According to PET-OMat-S (machine-learned potential), BaPb3 (R-3m) has a cell volume per atom of 34.8 Å³/atom.
At the r2SCAN meta-GGA level, Au2GeHgS3Se (No. 8) shows a cell volume per atom of 24.3 Å³/atom.
According to SevenNet-0 (machine-learned potential), GeLuRu2Si (No. 107) has a cell volume per atom of 17.1 Å³/atom.
At the r2SCAN meta-GGA level, F6PbPd (No. 166) shows a cell volume per atom of 13.3 Å³/atom.
At the r2SCAN meta-GGA level, Co3NiTaTi (No. 160) (remark: doubtful) shows a cell volume per atom of 12.6 Å³/atom.
According to r2SCAN meta-GGA, Al4B2N4AsP (Cm) has a cell volume per atom of 11.4 Å³/atom.
At the r2SCAN meta-GGA level, AsS4Sc4 (No. 12) (+4.5% [100] uniaxial strain) shows a cell volume per atom of 20.9 Å³/atom.
At the GGA-PBEsol level, Ca3Cu2Hg2P4 (No. 164) shows a cell volume per atom of 19.7 Å³/atom.
According to r2SCAN meta-GGA, CdCu2GeS3Se (No. 1) (P1 ordering, 67% unlike pairs) has a cell volume per atom of 20.7 Å³/atom.
At the GGA-PBEsol level, CoMgMnPt (No. 215) shows a cell volume per atom of 13.2 Å³/atom.
According to SevenNet-l3i5 (machine-learned potential), MgOSc3 (No. 63) (remark: doubtful: it relaxed to a cell whose proportions differ from the given one's by over 8%) has a cell volume per atom of 18.4 Å³/atom.
At the HSE06 hybrid DFT level, In3AlSbP2As (Ima2) (+2% biaxial strain in the (001) plane) shows a cell volume per atom of 27.6 Å³/atom.
At the r2SCAN meta-GGA level, Cr2MoN2Nb (No. 99) (biaxial ε_∥ = -1.5%, (001) plane) shows a cell volume per atom of 10.6 Å³/atom.
At the GGA-PBEsol level, AuNi7Sn8 (No. 164) shows a cell volume per atom of 17.4 Å³/atom.
At the MACE-MPA-0 (machine-learned potential) level, CaCuLaS3 (No. 63) shows a cell volume per atom of 22.7 Å³/atom.
According to HSE06 hybrid DFT, HgLi2S3SeSi (No. 8) has a cell volume per atom of 21.4 Å³/atom.